DFT results

Within r²SCAN, an extra O atom in amorphous W4N (in one cell, at the highest saddle of the easiest endless path, with nearby atoms W 1.93, W 1.95, W 2.16, W 2.19 Å away, without zero-point energy) (remark: not checked against measurements; a site's energy may be too low, if the glass itself settled; a most stable site has a host atom moved to another place, and a lower one may have been missed; for H in metallic glasses such barriers are mostly above the measured ones; a learned potential made the glass) is found to have an activation energy of diffusion of 2.15 eV. Within rev-vdW-DF2, the band of the Si-Si stretch of SiH3 bonded to Si (mixed with the motion of the slab's own bonds; one mode per cell) at the reacting site after the step Si2H6(g) → SiH3* + SiH3* (at two bonded surface atoms (bare Si and bare Ge)) on otherwise H-covered Si(110) (1.3 nm² cell) (remark: the product may have lower forms; less sure, as it couples to atoms that were held) is found to have a harmonic wavenumber of 436 cm-1. BCl3-adsorbed slab of hydroxylated tetragonal SrTiO3(001), SrO-ended, with 3.3/nm² OH bridging pairs of Sr and 3.3/nm² lattice OH (coverage 0.83 per nm², reacted: split into BCl2 (on O and Sr) and Cl (on Sr), 1 B-Cl bond opened) was studied in ωB97M-V//r2SCAN+rVV10 (remark: not checked against measurements; the real surface's reconstruction is left out; the surface is metastable, as it has a lower form; other products may be lower), where its reactive adsorption energy from the gas (negative if exothermic) equals -3.51 eV. The C-C pair (C_i–C_i) in diamond (carbon) (charge -1, C1 symmetry, local vibrational mode: the 3rd highest of 9 found about its light atoms, mainly a stretch of C-C) was studied in r²SCAN, where its share of the mode's kinetic energy (on the defect's C with the longer distance to its nearest C) equals 0.54, its share of the mode's kinetic energy (on a C 1.35 Å from the defect's C) equals 0.39, its share of the mode's kinetic energy (on a C 1.42 Å from the defect's C) equals 0.02 and its angle of the motion from a ⟨110⟩ direction (for the defect's C with the longer distance to its nearest C) equals 24 degrees. Within r2SCAN with half a core hole, an O atom (neighbours Zn at 1.97 Å (which has 4 O), In at 2.09 Å (4 O), In at 2.16 Å (6 O), Zn at 2.23 Å (4 O); 2.84 Å from the defect) at an O vacancy (charge 0; the missing O was bonded to 3 In; nearest metals In at 2.0 Å, In at 2.3 Å, In at 2.6 Å, Zn at 3.2 Å and Zn at 3.3 Å) in amorphous In-Zn oxide (In:Zn = 1:1) (remark: such values missed their lab check; a learned potential made the glass; it may ionize in a larger cell) is found to have a shift of the onset of the O K-edge absorption (relative to the same atom without the defect) of -0.75 eV and a shift of the centroid of the O K-edge absorption (relative to the same atom without the defect) of -0.16 eV. Within r2SCAN-D4//ωB97X-D3(BJ), the gas-phase ion-pair formation e⁻ + AsH2(hmds) → AsH2⁻ + hmds⁺ (rearranged) + e⁻ (hmds: bis(trimethylsilyl)amido) (remark: not checked against measurements) is found to have a thermochemical threshold energy at 0 K of 7.25 eV. Within LDA, cubic zinc-blende AlN with 4.17% of the cations substituted by Zn and 4.17% by Ge (stress-free, one quasi-random Al44Zn2Ge2N48 cell) (remark: not checked against measurements) is found to have an energy relative to the wurtzite phase of 46.9 meV per formula unit. Within r²SCAN, a Ga atom (bonded to 5 O; 3.51 Å from the defect) at an O vacancy holding one H (charge +1; as H on metal; the missing O was bonded to 3 Ga; nearest metals Ga at 1.9 Å, Ga at 2.0 Å, Ga at 2.3 Å, Ga at 3.4 Å and Ga at 3.4 Å) in amorphous GaZnO_x (Ga/Zn = 5/1) (remark: such values missed their lab check; a learned potential made the glass) is found to have a quadrupole coupling C_Q of ⁷¹Ga of 18.5 MHz and a field-gradient asymmetry η of 0.49. a shorted metal-ferroelectric-metal structure of Pca2_1 Hf0.5Zr0.5O2(001) with Al(111) as top and bottom electrodes (8 cation planes thick, ordered alloy, fcc Al strained to fit the film, abrupt single-domain model, polarization counted from cubic fluorite) was studied in self-consistent HSE06 on r2SCAN+rVV10 geometries (remark: not checked against measurements; the electrode is strained by up to 6.9%; a hybrid is unreliable in the metal), where its out-of-plane electric field in the film (negative if it opposes the polarization) equals 1.0 MV/cm. Within LAK on r2SCAN geometries, an O atom (bonded to 2 In and 2 Zn; 3.65 Å from the defect) at an O vacancy holding one H (charge +1; as H on metal; the missing O was bonded to 2 In and 2 Zn; nearest metals Zn at 1.8 Å, In at 2.2 Å, In at 2.2 Å, Zn at 2.9 Å and Zn at 3.5 Å) in amorphous In-Ga-Zn-O (In:Ga:Zn = 5:1:3) (remark: such values missed their lab check; a learned potential made the glass) is found to have a quadrupole coupling C_Q of ¹⁷O of 1.97 MHz. polar orthorhombic (Pca21) HfO2 with Al on 6.25% of the cation sites and H on 3.12% of the anion sites (stress-free, one quasi-random Hf30Al2O62H2 cell, uniform polarization reversal with oxygen crossing the cation planes, through Pbcm) was studied in r2SCAN+rVV10 (remark: not checked against measurements), where its switching barrier equals 169.6 meV per formula unit, its energy of the reversed state relative to the start, with the dopants left in place equals 38.6 meV per formula unit and its spontaneous polarization (half the charge switched along c) equals 73.9 μC/cm². Within LDA + Landauer transport, Al-site Mn in the Σ5 (210)/[001] symmetric tilt GB of NiAl with the CsCl structure (1.36 solute atoms per nm²) (remark: the same calculation in r2SCAN missed its lab check on pure metals' clean boundaries; what a magnetic solute adds depends strongly on the functional; may not be converged) is found to have a specific resistance added to the clean boundary's of 0.053 fΩ m², a specific resistance of 0.826 fΩ m², a mean electron reflection probability of 45.8 % and a Landauer conductance per area of 0.5549 ×10¹⁵ S/m². (100) cleavage through a layer of interstitial He in copper (No. 225) (3.92 He per nm² or 1 per 4 primitive cells of the plane, neutral cell, cut between atomic planes 1.79 Å apart) was studied in r²SCAN, where its traction (at a rigid opening of 0.25 Å) equals 9.88 GPa, its traction (at a rigid opening of 0.45 Å) equals 12.5 GPa, its traction (at a rigid opening of 0.56 Å) equals 12.8 GPa, its traction (at a rigid opening of 0.65 Å) equals 12.6 GPa, its traction (at a rigid opening of 0.9 Å) equals 11.3 GPa and its traction (at a rigid opening of 1.4 Å) equals 7.40 GPa. Ti-site Cd at the energy barrier top for 1/3[-12-10] shear on (10-10) in titanium (No. 194) was studied in r²SCAN (remark: this method probably overstates the magnetism), where its magnetic moment of Cd (on the site nearest the fault plane) equals 0.02 μB and its magnetic moment of Cd (far from the fault) equals 0.00 μB. Within DD-PBE0, a substitutional fluorine impurity (F_O) in an amorphous oxide of Ga and Zn in the atomic ratio 1:1 (at an O site originally bonded to Ga at 1.85 Å, Ga at 1.89 Å, Zn at 1.97 Å, Fermi level at the conduction band minimum, against ½F2 and ½O2) (remark: a learned potential made the glass; not checked against measurements; one site in one model; includes a lasting rearrangement of the glass) is found to have a formation energy (charge -1) of -0.35 eV. The C-Cl pair (C_Si–Cl_C) in 4H-silicon carbide (on the hexagonal site of C and the quasi-cubic site of Si, net spin 1 μB at charge +2 and 0 μB at charge +1, in a metastable form at charge +2) was studied in DD-r2SCAN (remark: such values missed their lab check), where its relaxation energy (charge +2, from the geometry of charge +1) equals 0.77 eV, its Huang Rhys factor (charge +2, from the geometry of charge +1) equals 12, its effective phonon energy (charge +2, along the +2/+1 configuration coordinate) equals 61 meV, its relaxation energy (charge +1, from the geometry of charge +2) equals 0.47 eV, its Huang Rhys factor (charge +1, from the geometry of charge +2) equals 7.6 and its effective phonon energy (charge +1, along the +2/+1 configuration coordinate) equals 56 meV. Within r2SCAN + harmonic transition-state theory, I migration by the interstitial mechanism in RhSi (Pnma) (at rest I takes a site of Si and pushes that atom out, in the slowest direction, along [100]) (remark: not checked against measurements; the lowest interstitial has a host atom off its site, which may take a high barrier to reach; the small cell strains the interstitial, raising its energy; the small cell strains the saddle, raising its energy; one saddle of the network is mostly a move of host atoms, with an assumed prefactor; a lower path may have been missed; most of the impurity would be trapped at vacancies, so a measured diffusivity would be lower) is found to have a log10 of the diffusivity in m²/s (100 °C) of -49.4, a log10 of the diffusivity in m²/s (400 °C) of -30.3, a log10 of the diffusivity in m²/s (800 °C) of -21.4, an activation energy of diffusion (Arrhenius slope at 400 °C) of 3.17 eV and a log10 of the diffusion prefactor D0 in m²/s (400 °C) of -6.5. Within LAK ΔSCF on r2SCAN geometries, an In atom (neighbours O at 2.03, 2.14, 2.16, 2.23 and 2.24 Å; nearest metal Ga at 2.95 Å; 2.18 Å from the defect) at an O vacancy (charge +2; the missing O was bonded to 2 In and 1 Ga; nearest metals In at 2.2 Å, Ga at 2.8 Å, In at 3.0 Å, Zn at 3.2 Å and Ga at 3.3 Å) in amorphous In-Ga-Zn-O (In:Ga:Zn = 1:3:2) (remark: not checked against measurements; a learned potential made the glass; without the cell's charged background, about 0.2 eV higher per unit of positive charge) is found to have a core-level In 3d binding-energy shift (relative to its element's mean in the defect-free film) of 0.66 eV. an isolated slab of 6 cation layers cleaved from bulk rutile TiO2 (P42/mnm) along the (110) plane (2×1 cell, bare, doped with 2 Y for Ti and 1 O vacancy per 38 Å² cell, dopants in the middle layers) was studied in LDA on r2SCAN+rVV10 geometries (remark: not checked against measurements), where its solution energy (taking up bixbyite Y2O3 and giving off rutile TiO2) equals 0.796 eV per Y and its magnitude of the change on doping in the vacuum-level step equals 0.67 eV. Within r2SCAN+rVV10, a freestanding anatase-phase (I41/amd) TiO2 nanosheet with (101) faces and 6 cation layers (2×1 cell, bare, doped with 2 Dy for Ti and 1 O vacancy per 39 Å² cell, dopants in the middle layers) (remark: not checked against measurements; the k-mesh can miss a band edge; 4f levels left out) is found to have an ionisation energy (face with the higher vacuum level) of 7.70 eV, an ionisation energy (face with the lower vacuum level) of 7.51 eV, an electron affinity (face with the higher vacuum level) of 4.88 eV, an electron affinity (face with the lower vacuum level) of 4.69 eV and a calculated band gap (counting any surface states) of 2.82 eV. a Si dangling bond (backed by three N) with added O near the interface of Si3N4 on the polar faces of GaN (1.0 Å into the amorphous Si3N4 from interface 2, the N face, (000-1), of GaN against Si3N4) was studied in HSE06 (remark: one site in one model; a metastable level; a lower structure may be missing; the passivant also bonds to other atoms; its rebonding leaves an atom further out short of a bond; this method missed its lab check), where its transition level above valence band of GaN (+1/0) equals 2.98 eV. Within HSE06, vacant O site near the boundary between non-crystalline Al2O3 and non-crystalline InGaZn4O7 (0.4 Å into the amorphous Al2O3 from interface 2) (remark: one site in one model; one charge is only metastable; the defect moves or rebonds away from this site; a lower state of another sort isn't counted; an unsure charge correction; a lower structure may be missing; this method missed its lab check) is found to have a transition level above valence band of amorphous InGaZn4O7 (+2/+1) of 4.47 eV and a transition level above valence band of amorphous InGaZn4O7 (+2/0) of 3.44 eV. 1,3-cyclohexadiene adsorbed on Ru(0001) precovered with 2.0 CH2CHCHCH2 per nm² (1.02 nm² cell, chd: 1,3-cyclohexadiene) was studied in rev-vdW-DF2, where its shortest bond from adsorbate C to surface Ru equals 2.18 Å, its shortest bond from adsorbate H to surface Ru equals 1.96 Å and its longest C-C bond length within the adsorbate equals 1.52 Å. Within RPBE on r2SCAN geometries, Pd on N's site in ZrN (Fm-3m) (rich limits set by the pure elements or spontaneous vacancies, ignoring other compounds) (remark: not checked against measurements) is found to have a solution energy (Zr-rich, Pd from bulk Pd) of 2.63 eV and a solution energy (N-rich, Pd from bulk Pd) of 4.60 eV.